At the GGA-PBEsol level, Ga2 In1 Lu1 (P4/mmm) shows a bulk resistivity at room temperature of 11.8 μΩ-cm.

At the r2SCAN meta-GGA level, Ni1 P1 Sr1 (P6₃/mmc) shows a bulk resistivity at room temperature of 19.6 μΩ-cm.

According to GGA-PBEsol, SrIrSi3 (I4mm) has a bulk resistivity at room temperature of 25.1 μΩ-cm.

According to r2SCAN meta-GGA, Mg1 Rh4 Sc1 Tl2 (P4/mmm) has a bulk resistivity at room temperature of 9.5 μΩ-cm.

According to r2SCAN meta-GGA, Ru1 V2 (I4/mmm) has a bulk resistivity at room temperature of 11.3 μΩ-cm.

At the r2SCAN meta-GGA level, RbY2H6 (I4/mmm) shows a bulk resistivity at room temperature of 39.7 μΩ-cm.

At the r2SCAN meta-GGA level, NbGa3 (I4/mmm) shows a bulk resistivity at room temperature of 23.9 μΩ-cm.

According to GGA-PBEsol, In1 Ru1 Y2 (P4/mmm) has a bulk resistivity at room temperature of 20.8 μΩ-cm.

According to GGA-PBEsol, LaNi4Zn (P-6m2) has a bulk resistivity at room temperature of 24.9 μΩ-cm.

At the r2SCAN meta-GGA level, Al1 Ge1 Na4 (P4/nmm) shows a bulk resistivity at room temperature of 12.7 μΩ-cm.

According to GGA-PBEsol, LiIrGa2 (Fm-3m) has a bulk resistivity at room temperature of 16.9 μΩ-cm.

At the r2SCAN meta-GGA level, YRu2P2 (I4/mmm) shows a bulk resistivity at room temperature of 21.2 μΩ-cm.

According to GGA-PBEsol, Ti2VFe4Al (P4/mmm) has a bulk resistivity at room temperature of 18.4 μΩ-cm.

According to GGA-PBEsol, Ca2 I1 Zn2 (P6₃/mmc) has a bulk resistivity at room temperature of 30.5 μΩ-cm.

At the r2SCAN meta-GGA level, Li2RhSi (F-43m) shows a bulk resistivity at room temperature of 10.9 μΩ-cm.

At the GGA-PBEsol level, Ge1 Li2 Zn2 (I4₁/amd) shows a bulk resistivity at room temperature of 29.4 μΩ-cm.